Mg₂SiGeO₆ in Cm, monoclinic by revPBE -> electron effective mass 0.36 m_0
CdZnGeO4 in Pmma by mBJ -> electron effective mass 0.31 m_0
Li₄Zn₄SbP₃ in P-43m, cubic by PBEsol -> electron effective mass 0.12 m_0
Al₈P₃As₂Sb₃ in Pm, monoclinic by vdW-DF-C09 -> electron effective mass 0.29 m_0